With SevenNet-0 (machine-learned potential), we obtain for Hf4Pt3Au (Pm) an energy of formation of -1.0 eV per atom.

Calculations on ordered GaTe0.5S0.5 (R3m) with rev-vdW-DF2 yield a mean electron mass of 0.19 electron masses.